DFT results

Compound; Symmetry; Theory; Remark; Energy of mixing from PbHg2ZnTe4 and PbHg2ZnS4 in the Pmm2 structure [meV/atom]
PbHg₂ZnTe₃S; Pmm2; PBE0; -; 10.99
PbHg₂ZnTe₂S₂; Pmm2; PBE0; doubtful: the cell and its end members may not have kept one structure; 66.63